{"formula": "BaSrSnPbO6", "sg": "F-43m", "xc": "MACE-MPA-0 (machine-learned potential)", "E_form [eV atom⁻¹]": -2.06}